Calculated properties

Rh₅Ga₂As (Pbam)
functional: PBEsol
density of states within about 0.4 eV of the Fermi level: 0.538 states/eV per atom

Cs₂GeCS (P6̄m2)
functional: PBE+D3
density of states within about 0.4 eV of the Fermi level: 0.502 states/eV per atom

aluminum antimonide (I4̄m2), point defect Sn_Al, biaxial ε∥ = -1.5% on (001), 25% Sn
functional: rSCAN
calculated widest gap near the Fermi level: 0.247 eV
calculated gap between filled and empty levels: 0.000 eV
experiment: undoped AlSb (F-43m): band gap 1.63 eV (300 K, bulk)

Sn₂Si₄CGe₅ (P1), point defect Snᵢ×, simulation box of 24 atoms
functional: r²SCAN
largest shift of a host atom: 1.490 Å